Computed values

Within PBEsol, titanium tungsten aluminum carbide (Ti3W3Al2C4) [#156] is found to have a bulk elastic modulus of 214 GPa.